Computed values

Task: estimate the PBEsol (partly with r2SCAN force constants) + T-matrix and Boltzmann transport result for a K dopant on an Al site in w-AlN (q = -2, defect density 1×10²⁰ cm⁻³, without phonon-carrier scattering, orientational average) (remark: the same calculation in r2SCAN missed its lab check on dopants that give free carriers; the defect's scattering is probably a little low).
Answer: lattice thermal conductivity at 300 K (free paths limited by boundaries to 20 nm) 25.5 W/(m K), lattice thermal conductivity at 300 K (free paths limited by boundaries to 100 nm) 48.5 W/(m K) and lattice thermal conductivity at 300 K (free paths limited by boundaries to 1000 nm) 72.4 W/(m K)

Task: estimate the r2SCAN + T-matrix and Boltzmann transport result for a substitutional Mg impurity in Si-I (net charge -2 per defect, number density 1 x 10^20/cm^3, scattering by free charge carriers excluded) (remark: this method missed its lab check on dopants that give free carriers).
Answer: lattice thermal conductivity at 300 K (with only the defect's mass change) 163 W/(m K) and lattice thermal conductivity at 300 K (with only the defect's force-constant change) 88.3 W/(m K)